## orthorhombic GaAl2F9 (Cmmm), chlorine-for-fluorine substitution (site 4 of 4), 1-in-18 replacement
PBE results
remark: doubtful: it includes the strain energy of another functional's geometry
substitution energy: 3.87 eV

## MgSnAs2 (R3m), In substituting for Mg, 1 in 7
PBEsol results
substitution energy: 0.32 eV

## NbSi3C4 (P3m1), B substituting for C (site 2 of 4), 1 in 16
PBE results
substitution energy: 1.13 eV

## δ-titanium dihydride (Fm-3m), iron-for-titanium substitution, 1-in-8 replacement
PET-OMat-S (machine-learned potential) results
substitution energy: 1.75 eV

## BaTiO3 (Amm2), V substituting for Ti, 1 in 6
PBE results
substitution energy: 2.43 eV

## orthorhombic Zr2TiSnN4Cl4 (Fmm2), antimony-for-zirconium substitution, 1-in-6 replacement
PBE+D3(BJ) results
substitution energy: 5.66 eV

## triclinic Si6C5Ge (P1), nitrogen-for-carbon substitution (site 3 of 5), 1-in-10 replacement
PBE results
substitution energy: 0.09 eV

## Sb2S3 (antimony sulfide), titanium-for-antimony substitution (3-fold site) in a sheet, 1-in-12 replacement
MACE-MPA-0 (machine-learned potential) results
substitution energy: -2.18 eV

## rhombohedral Si3C (R3m), arsenic-for-silicon substitution (next to 3 C), 1-in-21 replacement
r²SCAN results
substitution energy: 1.13 eV

## trigonal In2GaAs3 (P3m1), silicon-for-gallium substitution (site 1 of 2), 1-in-6 replacement
PBE results
remark: doubtful
substitution energy: 1.06 eV

## orthorhombic CdHg4Te5 (F222), bismuth-for-mercury substitution (site 1 of 2), 1-in-12 replacement
r2SCAN+rVV10 results
remark: doubtful: it includes the strain energy of another functional's geometry
substitution energy: 1.30 eV

## CsCl-type LaHg (Pm-3m), Na substituting for La, 1 in 16
PBE results
substitution energy: 0.40 eV

## α-stannous oxide (P4/nmm), lithium-for-tin substitution, 1-in-16 replacement
PBE+D3(BJ) results
substitution energy: -1.05 eV

## orthorhombic TaNbW2Se8 (Pmm2), arsenic-for-selenium substitution (site 3 of 4), 1-in-16 replacement
PBE+D3(BJ) results
substitution energy: 1.67 eV

## rhombohedral Hf2CuAl3 (R-3m), silicon-for-aluminum substitution, 1-in-12 replacement
LDA results
remark: doubtful: it includes the strain energy of another functional's geometry
substitution energy: -0.48 eV

## orthorhombic LaAlO3 (LAO) (Imma), bismuth-for-lanthanum substitution, 1-in-8 replacement
PET-OMat-S+D3(BJ) (machine-learned potential) results
substitution energy: 6.30 eV

## Sr2TiFeO6 (Fm-3m), Ba substituting for Sr, 1 in 8
r²SCAN results
substitution energy: 0.41 eV

## 4H-SnS2 (P63mc), N substituting for S (site 1 of 2), 1 in 16
PBE+D3(BJ) results
substitution energy: 2.95 eV

## trigonal Al3AsSb2 (P3m1), germanium-for-antimony substitution (site 3 of 4), 1-in-12 replacement
PBE+D3(BJ) results
remark: doubtful: it includes the strain energy of another functional's geometry
substitution energy: 0.60 eV

## orthorhombic Sc2ZrAs2S2 (Pmmm), nitrogen-for-sulfur substitution (next to 2 Sc and 2 Zr), 1-in-8 replacement
PBEsol results
substitution energy: 1.87 eV

## Hf2TiS3Se3 (P3m1), I substituting for Se (site 1 of 3), 1 in 12
PET-OMat-S+D3(BJ) (machine-learned potential) results
substitution energy: -0.27 eV

## tetragonal TaNb2WRu2 (P4mm), vanadium-for-tantalum substitution, 1-in-4 replacement
PBEsol results
substitution energy: 0.30 eV

## Al3InSb4 (P-43m), Sn substituting for Sb, 1 in 16
SCAN results
remark: doubtful: it includes the strain energy of another functional's geometry
substitution energy: 1.00 eV

## SnC (P3m1), N substituting for C (site 1 of 3), 1 in 12
PW91 results
remark: doubtful: it includes the strain energy of another functional's geometry
substitution energy: -0.12 eV

## SnSi4Ge5 (Cm), Al substituting for Si (site 3 of 4), 1 in 12
LDA results
remark: doubtful
substitution energy: 0.18 eV

## monoclinic MgTiTa2O8 (P2), ruthenium-for-tantalum substitution (6-fold site), 1-in-4 replacement
r²SCAN results
remark: doubtful: it includes the strain energy of another functional's geometry
substitution energy: 7.54 eV

## Au2AgSn (P-6m2), As substituting for Sn, 1 in 8
PET-OMAD-S (machine-learned potential) results
substitution energy: 0.75 eV

## TiS2 (titanium(IV) sulfide), phosphorus-for-sulfur substitution in a sheet, 1-in-24 replacement
PBE results
substitution energy: 2.05 eV

## trigonal TiNb3Al2C2 (P3m1), boron-for-carbon substitution (next to 6 Nb), 1-in-8 replacement
LDA results
substitution energy: 0.52 eV

## monoclinic SnGe4SiN8 (C2/m), antimony-for-germanium substitution (4-fold site), 1-in-8 replacement
PBEsol results
substitution energy: 2.34 eV

## GeSe (germanium monoselenide), antimony-for-selenium substitution in a sheet, -1% in-plane biaxial strain, 1 in 16 substituted
PBE results
substitution energy: 1.77 eV

## InGaSb2 (Cm), Zn substituting for Ga (6-fold site), 1 in 8
PET-MAD-S 1.6 (machine-learned potential) results
substitution energy: 0.13 eV